First-principles data

Q: What does PBEsol give for Re substituting for Ir in Nb3Ir (space group Pm-3n) (1 in 8)?
A: The average DOS within approximately ±0.4 eV of the Fermi level is 0.745 states/eV per atom.

Q: What does PBEsol give for trigonal intermetallic Au₃CuIn₂Sn₆ (space group #164)?
A: The cell volume per atom is 24 Å³/atom.

Task: estimate the HSE06+D3 result for a 2D sheet of monoclinic Hf₂PtSe₄Te₂ (space group #8) (2-layer) (remark: doubtful).
Answer: EA 4.4 eV

Task: estimate the r2SCAN+D3(BJ)-ATM result for P substituting for Te in Hf3S3Se2Te (space group P3m1) (1 in 4).
Answer: average DOS within approximately ±0.4 eV of the Fermi level 0.105 states/eV per atom